* manganese disulfide [Pa$\bar{3}$]: DFT (PBEsol) D$_{calc}$ 4.891 g/cm3, average nearest-neighbour interatomic distance 2.262 Å, cell parameter a 5.448 Å, average Mn-site bond length (6 nearest neighbors) 2.268 Å [lab value: MnS2 (pyrite, Pa-3): density 3.4835 g/cm³ (293 K, X-ray lattice constant)]
* Cs$_2$KInI$_6$ [Fm$\bar{3}$m], -1.2% biaxial strain in the (001) plane: DFT (r2SCAN) m$_e$* 0.36 m₀
* Ba$_2$HgSnH$_8$ [P4mm]: r²SCAN+rVV10 (remark: doubtful: it includes the strain energy of another functional's geometry) E$_f$ -0.14 eV atom⁻¹
* WC-type niobium mononitride [P$\bar{6}$m2], +0.5% uniaxial strain along [0001]: DFT-LDA avg. transverse strain ε$_T$ -0.092 %
* Pb2TiNbO6 [P4/mmm], +1.5% shear strain between [100] and [001]: DFT (PBEsol) computed E$_{gap}$ 0.00 eV
* Ta$_3$NbWMo$_3$ [Cmm2], +0.5% biaxial strain in the (001) plane: r²SCAN+rVV10 density of states N(E) averaged over approximately E$_F$ ± 0.2 eV 0.700 states/eV per atom
* CdFeTa$_2$O$_7$ [Ima2]: PBE+U volume per atom 13.0 Å3/atom
* Ni3ISn2N [R3m]: DFT (PBEsol) cell parameter a 5.783 Å, c-axis lattice parameter 12.35 Å, D$_{calc}$ 7.723 g/cm3, average nearest-neighbour interatomic distance 2.097 Å